Simulation summary

We ran ωB97M-V/C-PCM//B3LYP-D4 on OH⁻-induced splitting of YCl2(H2O)-OY(OH)2(H2O) (Y2O3 model cluster) at its Y–O bond under aqueous conditions (3 more waters included explicitly, 1 mol dm⁻³ etchant, proceeds by hydrolysis) (remark: this method missed its lab check; includes the metal's uptake of water; the metal may hold too few waters; forms with a further bridge, which can be much lower, were left out) and found that its Gibbs energy of the reactant complex relative to the separated reactants (25 °C) is -161.2 kJ/mol and its Gibbs energy of the product complex relative to the separated reactants (25 °C) is -81.5 kJ/mol.